Computed values

r2SCAN with HSE06 band edges predicts that a Mg-site vacancy in tetragonal ordered Mg0.5Zn0.5S (P-4m2) (remark: further charges may be stable) has a unpaired electrons (charge +3) of 1, a unpaired electrons (charge +2) of 0.00, a unpaired electrons (charge 0) of 0.00, a unpaired electrons (charge -1) of 1 and a unpaired electrons (charge -2) of 0.00.

r2SCAN with HSE06 band edges gives a Co-site vacancy in orthorhombic CoSbS3 (Pnma) (remark: further charges may be stable) a unpaired electrons (charge +2) of 1, a unpaired electrons (charge 0) of 1 and a unpaired electrons (charge -3) of 0.00.

r2SCAN+rVV10 with HSE06 band edges predicts that Se on P's site in AsP5 (Cm) (site 2a at 0.26 0 0.14) has a unpaired electrons (charge +1) of 0.00, a unpaired electrons (charge 0) of 1 and a unpaired electrons (charge -1) of 0.00.

r2SCAN with HSE06 band edges gives antisite Y on the Ta sublattice in M'-yttrium tantalate (P2/c) (remark: further charges may be stable) a unpaired electrons (charge 0) of 0.00, a unpaired electrons (charge -1) of 1 and a unpaired electrons (charge -2) of 0.00.

r2SCAN with HSE06 band edges gives a Ti-on-Sc substitution in cubic ScF3 (scandium trifluoride) (Pm-3m) a unpaired electrons (charge +1) of 0.00, a unpaired electrons (charge 0) of 1 and a unpaired electrons (charge -1) of 2.

r2SCAN with HSE06 band edges gives Si vacancy in CdSiAsP (I212121) (remark: further charges may be stable) a unpaired electrons (charge +2) of 0.00, a unpaired electrons (charge +1) of 1, a unpaired electrons (charge 0) of 0.00, a unpaired electrons (charge -3) of 1 and a unpaired electrons (charge -4) of 0.00.

r2SCAN+rVV10 with HSE06 band edges gives Ba on K's site in K6Na3GaSb4 (P63/mmc) (remark: further charges may be stable) a unpaired electrons (charge +1) of 0.00 and a unpaired electrons (charge 0) of 1.

r2SCAN+rVV10 with HSE06 band edges predicts that a Cr-on-Ge substitution in triclinic ordered GeSe0.75S0.25 (P-1) (site 2i at 0.24 0.62 0.62) has a unpaired electrons (charge +1) of 3, a unpaired electrons (charge 0) of 4 and a unpaired electrons (charge -1) of 5.

r2SCAN+rVV10 with HSE06 band edges predicts that a Mn-on-Zn substitution in tetragonal ordered Cd0.5Zn0.5Te (I-42d) has a unpaired electrons (charge 0) of 5.

r2SCAN with HSE06 band edges predicts that a Co-on-Al substitution in rhombohedral CdAl4As4Se (R3m) (site 3a at 0 0 0.4) has a unpaired electrons (charge +1) of 1 and a unpaired electrons (charge -1) of 3.

r2SCAN with HSE06 band edges gives antisite Y on the Sr sublattice in double perovskite strontium yttrium tantalate (remark: further charges may be stable) a unpaired electrons (charge +1) of 0.00 and a unpaired electrons (charge 0) of 1.

r2SCAN with HSE06 band edges predicts that Al on Mg's site in Mg2SeS (R-3m) has a unpaired electrons (charge +1) of 0.00, a unpaired electrons (charge 0) of 1 and a unpaired electrons (charge -1) of 0.00.

r2SCAN with HSE06 band edges predicts that a Ni-on-Lu substitution in monoclinic LuY3O6 (C2) (site 2a at 0 0 0) (remark: further charges may be stable) has a unpaired electrons (charge +3) of 0.00, a unpaired electrons (charge +1) of 0.00, a unpaired electrons (charge -1) of 2, a unpaired electrons (charge -2) of 1 and a unpaired electrons (charge -3) of 0.00.

r2SCAN+rVV10 with HSE06 band edges predicts that a Fe-on-Sc substitution in monoclinic Rb2TbScTe4 (P2/m) has a unpaired electrons (charge 0) of 5 and a unpaired electrons (charge -1) of 4.

r2SCAN with HSE06 band edges gives a Zr-site vacancy in rhombohedral Sr2Zr7O16 (R-3) (site 18f at 0.0 0.37 0.89) a unpaired electrons (charge +3) of 1, a unpaired electrons (charge +2) of 0.00, a unpaired electrons (charge +1) of 1, a unpaired electrons (charge 0) of 2, a unpaired electrons (charge -1) of 1 and a unpaired electrons (charge -2) of 0.00.

r2SCAN with HSE06 band edges predicts that a F-on-O substitution in double perovskite strontium magnesium tungstate (I4/m) (site 8h at 0.22 0.29 0) (remark: further charges may be stable) has a unpaired electrons (charge +1) of 0.00 and a unpaired electrons (charge 0) of 1.

r2SCAN with HSE06 band edges predicts that a vanadium-on-W substitution in rhombohedral Ba3W2O9 (R-3c) (remark: further charges may be stable) has a unpaired electrons (charge +1) of 0.00, a unpaired electrons (charge 0) of 1, a unpaired electrons (charge -1) of 0.00 and a unpaired electrons (charge -2) of 1.

r2SCAN with HSE06 band edges gives Ru on C's site in Si2(CN2)N2 (Aea2) a unpaired electrons (charge -4) of 0.00.

r2SCAN with HSE06 band edges predicts that O vacancy in BaAg2O2 (I41/amd) has a unpaired electrons (charge +2) of 0.00, a unpaired electrons (charge +1) of 1, a unpaired electrons (charge 0) of 0.00 and a unpaired electrons (charge -2) of 0.00.

r2SCAN with HSE06 band edges gives an As-on-Se substitution in triclinic LiGeSe2 (P-1) (site 2i at 0.29 0.78 0.4) (remark: further charges may be stable) a unpaired electrons (charge 0) of 1 and a unpaired electrons (charge -1) of 0.00.

r2SCAN+rVV10 with HSE06 band edges predicts that a N-on-S substitution in monoclinic Pt2SnS6 (C2/m) (site 4i at 0.33 0 0.9) has a unpaired electrons (charge 0) of 1 and a unpaired electrons (charge -1) of 0.00.

r2SCAN+rVV10 with HSE06 band edges predicts that antisite Bi on the In sublattice in orthorhombic BiInS3 (Pnma) (remark: further charges may be stable) has a unpaired electrons (charge +2) of 0.00, a unpaired electrons (charge +1) of 1 and a unpaired electrons (charge 0) of 0.00.

r2SCAN with HSE06 band edges predicts that a P-site vacancy in tetragonal ordered CdSn0.5Ge0.5P2 (I-4) has a unpaired electrons (charge +1) of 0.00, a unpaired electrons (charge 0) of 1 and a unpaired electrons (charge -1) of 0.00.

r2SCAN with HSE06 band edges predicts that the O self-interstitial in monoclinic Bi2Ti4O11 (bismuth tetratitanate) (C2/c) has a unpaired electrons (charge +4) of 0.00, a unpaired electrons (charge +3) of 1, a unpaired electrons (charge +2) of 0.00, a unpaired electrons (charge 0) of 0.00 and a unpaired electrons (charge -2) of 0.00.